Computed values

trigonal Al3As2Sb [P3m1]; r²SCAN; reciprocal of the direction-averaged inverse hole effective mass 0.247 m0
anatase HfO2, -0.5% isotropic strain within the (001) plane; r²SCAN (remark: doubtful); reciprocal of the direction-averaged inverse hole effective mass 1.118 m0
hexagonal BGaP2 [P-6m2]; LDA; reciprocal of the direction-averaged inverse hole effective mass 0.626 m0
hexagonal O2Sn [P6_222]; PBEsol (remark: doubtful); reciprocal of the direction-averaged inverse hole effective mass 6.381 m0
PbGeO2 [Cm]; rev-vdW-DF2 (remark: doubtful); reciprocal of the direction-averaged inverse hole effective mass 0.601 m0
rhombohedral ordered AlAs0.75Sb0.25 [R3m], at p = 4 GPa; PBE; reciprocal of the direction-averaged inverse hole effective mass 0.270 m0
rhombohedral Bi3InS3Se3 [R3m]; LDA; reciprocal of the direction-averaged inverse hole effective mass 0.616 m0
monoclinic ordered MgGe0.5Si0.5N2 [Pc]; PBEsol+D3(BJ); reciprocal of the direction-averaged inverse hole effective mass 1.512 m0